Calculations on I adlayer on the Pt(111) surface (surface cell area 1.29 nm²) with harmonic free energies on r2SCAN+rVV10//rev-vdW-DF2 (remark: rough, and ignores reactions; a lower bound, as no denser layer was counted) yield an equilibrium coverage (200 °C, under 10 Pa of I2) of 7.0 per nm².
Calculations on Cu on Hf's site in HfZrO4 in P21 (an ordered alloy) with DD-RSH-CAM yield a distance from the Cu atom to its nearest neighbour, O (charge +3) of 1.79 Å, a displacement of the Cu atom from the lattice site (charge +3) of 0.93 Å, a distance from the Cu atom to its nearest neighbour, O (charge +1) of 1.87 Å, a displacement of the Cu atom from the lattice site (charge +1) of 0.47 Å, a distance from the Cu atom to its nearest neighbour, O (charge -2) of 1.99 Å and a displacement of the Cu atom from the lattice site (charge -2) of 0.24 Å.
Calculations on a Ga atom (bonded to 4 O; to 5 O without the defect; 2.35 Å from the defect) at an O vacancy holding one H (charge +1; as H on metal; the missing O was bonded to 2 In and 2 Ga; nearest metals Ga at 1.8 Å, In at 2.1 Å, Ga at 2.3 Å, In at 2.5 Å and In at 3.6 Å) in amorphous InGaZnO4 cooled from the melt at 270 K/ps with LAK on r2SCAN geometries (remark: such values missed their lab check; a learned potential made the glass) yield a quadrupole coupling C_Q of ⁷¹Ga of -13.9 MHz.
Calculations on CF3CH2CH3 → CF3CH2CH2 + H (gas phase) (parent molecule: 1,1,1-trifluoropropane) with ωB97M-V//ωB97X-D3(BJ) (remark: not checked against measurements) yield a bond dissociation energy at 0 K of 4.35 eV.
With DFT-r2SCAN, we obtain for an O atom (of a hydroxyl; neighbours Ga at 1.95 Å (which has 5 O), In at 2.37 Å (4 O), In at 2.39 Å (6 O); H at 0.983 Å; 0.98 Å from the defect) at interstitial H (charge -1; as a hydroxyl; nearest metals Ga at 2.5 Å, In at 2.7 Å, Ga at 2.8 Å, In at 3.1 Å and Ga at 3.3 Å) in a-In-Ga-O (cation ratio In:Ga = 1:1) (remark: not checked against measurements; a learned potential made the glass; it may ionize in a larger cell; metals trap two of the electrons, and in HSE06 such forms are almost never as stable as charge +1; includes a lasting rearrangement of the glass; without the cell's charged background, about 0.2 eV higher per unit of positive charge; with the core hole its sign may differ) an initial-state O 1s binding-energy shift (relative to its element's mean in the defect-free film) of 0.10 eV and an initial-state O 1s binding-energy shift (relative to the same atom without the defect) of 0.57 eV.
Calculations on an O atom (bonded to 2 In and 1 Ga; 3.78 Å from the defect) at an O vacancy holding one H (charge +1; as H on metal; the missing O was bonded to 2 In and 1 Ga; nearest metals Ga at 1.9 Å, In at 2.2 Å, In at 2.4 Å, Ga at 3.0 Å and Ga at 3.4 Å) in a-In-Ga-O (cation ratio In:Ga = 1:2) with DFT-r2SCAN (remark: not checked against measurements; a learned potential made the glass; without the cell's charged background, about 0.2 eV higher per unit of positive charge; with the core hole its sign may differ) yield an initial-state O 1s binding-energy shift (relative to its element's mean in the defect-free film) of -0.43 eV and an initial-state O 1s binding-energy shift (relative to the same atom without the defect) of -0.05 eV.
Calculations on gaseous TiCl3(NCO) with PBE0-D3(BJ) yield a dipole moment of 0.08 D, a HOMO energy of -9.38 eV, a calculated HOMO-LUMO gap of 5.73 eV, a zero-point energy of 47.0 kJ/mol, a standard entropy at 298 K of 398 J/(mol K) and a harmonic wavenumber of the strongest infrared band of 2347 cm-1.
With DFT-PBEsol, we obtain for the band of the O-H stretch of hydrogen-bonded OH bonded to Si (one mode per cell) at the reacting site before the step O-H* + O-MoCl4* → (O)2MoCl3* + HCl (earlier: MoCl5 binds at O-H and loses Cl as HCl) on amorphous SiO2 with 4.1 OH per nm² (1.5 nm² cell) (remark: one small patch, and a learned potential made the glass) a mean length of the stretching bonds of 0.982 Å.
Calculations on Rh(111)-adsorbed Rh(CH3NC(CH3)NCH2)(CO)2 with RPBE//rev-vdW-DF2 (remark: the same calculation in rev-vdW-DF2 missed its lab check; a bond is so stretched that an adsorbate may be little more than its pieces; a ligand is bound by another atom than usual) yield a formation energy (against Rh(s), CH4(g), NH3(g), H2O(g) and H2(g)) of 9.33 eV.
Calculations on polar orthorhombic (Pca21) Hf0.5Zr0.5O2 with Gd on 3.12% of the cation sites, Sc on 3.12% of the cation sites and compensating vacancies on 1.56% of the O sites (stress-free, one quasi-random Hf15Zr15GdScO63 cell, uniform polarization reversal with oxygen crossing the cation planes, through Pbcm) with DFT-r2SCAN (remark: not checked against measurements) yield a switching barrier of 158.4 meV per formula unit, an energy of the reversed state relative to the start, with the dopants left in place of -1.1 meV per formula unit and a spontaneous polarization (half the charge switched along c) of 68.2 μC/cm².
With r2SCAN-D4//PBE0-D3(BJ), we obtain for the gas-phase reaction ZrBr(OMe)3 → Zr(OMe)3 + Br (remark: not checked against measurements) a bond dissociation enthalpy at 298 K of 436.7 kJ/mol.
Calculations on the reaction Ru(hfac)* → Ru(CF3C(O)CC(CF3)O)* + H* on Ru(0001) (hfac: hexafluoroacetylacetonate) with rev-vdW-DF2 (remark: this method puts whole depositions too far uphill) yield a reaction energy (each species adsorbed separately) of -0.23 eV.